| compound | case | theory | remark | net per-cycle Ir growth at 300 °C [atoms/nm²] |
|---|---|---|---|---|
| thermal ALD of Ir on Ir(100) from Ir(cod)Cp, then O2 | doses: 10 Pa for 2 s then 100 Pa for 10 s, with 5 s purges, cod: 1,5-cyclooctadiene | a mean-field microkinetic model on optB88-vdW//rev-vdW-DF2 (worse than guessing on published processes) | this model missed its lab check; the model has no sink for the precursor's carbon, so any that stays limits growth; self-limited growth | 2.0 |